formula & space group & method & hole conductivity effective mass (directional harmonic mean) [m_e] \\
\hline
ordered BaSe$_{0.25}$Te$_{0.75}$ & Pmmm & r²SCAN+D4 & 0.470 \\